We ran PBEsol on r2SCAN+rVV10 geometries on a shorted capacitor of wurtzite Al0.67Sc0.33N (0001) between Ru(0001) electrodes (8 cation planes thick, ordered alloy with zigzag chains of the rarer cation, hcp Ru strained to fit the film, abrupt single-domain model, with 1/3 N removed for each outermost cation at its top interface, polarized away from the top interface) (remark: not checked against measurements) and found that its out-of-plane electric field E_film (negative if opposed to the polarization P) is 2.4 MV/cm.

When the short-circuited Rh/o-Hf0.5Zr0.5O2/Rh heterostructure (polar Pca2_1 phase, all layers (111)-oriented) (6 cation planes thick, ordered alloy, fcc Rh strained to fit the film, abrupt single-domain model, polarization counted from cubic fluorite, with 1 O removed for each outermost cation at its top interface, polarized away from the top interface) is calculated with r2SCAN+rVV10 (remark: not checked against measurements), the out-of-plane electric field E_film (negative if opposed to the polarization P) is 3.1 MV/cm.

We ran LDA on r2SCAN+rVV10 geometries on a shorted Hf0.5Zr0.5O2-based FeCAP (Pca21 phase, (001) orientation) with CoSi2(001) electrodes terminated by cobalt (8 cation planes thick, ordered alloy, fluorite-type CoSi2 strained to fit the film, abrupt single-domain model, polarization counted from cubic fluorite) (remark: not checked against measurements; the electrode is strained by up to 5.1%) and found that its out-of-plane electric field E_film (negative if opposed to the polarization P) is 8.3 MV/cm.

When a short-circuited Rh(110)/HfO2(100)/Rh(110) capacitor with a tetragonal (P42/nmc) film (8 cation planes thick, clamped to the polar phase's lattice, pseudocubic indices, fourfold axis in the plane along the polar phase's long axis, fcc Rh strained to fit the film, abrupt single-domain model) is calculated with r2SCAN+rVV10 (remark: not checked against measurements), the magnitude of the out-of-plane electric field in the film is 1.0 MV/cm.

When the short-circuited Ir/PbZr0.5Ti0.5O3/Ir heterostructure (tetragonal P4mm film, all layers (001)-oriented) (16 cation planes thick, ending in (Zr,Ti)O2 below and PbO above, ordered alloy, fcc Ir strained to fit the film, abrupt single-domain model, polarized away from the top interface) is calculated with RPBE on r2SCAN+rVV10 geometries (remark: not checked against measurements; a band edge is near the Fermi level in r2SCAN+rVV10, so carriers may spill into the film), the out-of-plane electric field E_film (negative if opposed to the polarization P) is -3.8 MV/cm.

When a shorted capacitor of wurtzite Al0.67Sc0.33N (0001) between Mo(110) electrodes (8 cation planes thick, ordered alloy with zigzag chains of the rarer cation, bcc Mo strained to fit the film, abrupt single-domain model, with 1/3 H added for each outermost cation at its top interface, polarized away from the top interface) is calculated with PBEsol on r2SCAN+rVV10 geometries (remark: not checked against measurements), the out-of-plane electric field E_film (negative if opposed to the polarization P) is 1.7 MV/cm.

We ran LDA on r2SCAN+rVV10 geometries on a shorted capacitor of wurtzite Zn0.67Mg0.33O (0001) between Rh(111) electrodes (8 cation planes thick, ordered alloy with zigzag chains of the rarer cation, fcc Rh strained to fit the film, abrupt single-domain model) (remark: not checked against measurements; a band edge is near the Fermi level in r2SCAN+rVV10, so carriers may spill into the film) and found that its out-of-plane electric field E_film (negative if opposed to the polarization P) is 3.1 MV/cm.

We ran TASK on r2SCAN+rVV10 geometries on a shorted capacitor of polar (Pca21) Hf0.5Zr0.5O2 (001) between Ti-ended TiN(111) electrodes (8 cation planes thick, ordered alloy, rock-salt TiN strained to fit the film, abrupt single-domain model, polarization counted from cubic fluorite, with Nb in place of the metal of the electrode's first plane at its top interface, polarized toward the top interface) (remark: not checked against measurements) and found that its out-of-plane electric field E_film (negative if opposed to the polarization P) is 5.1 MV/cm.